Computed values

Lu$_2$MgTiO$_6$ (space group P2$_1$/c) by r2SCAN => volume 10.9 Å³ per atom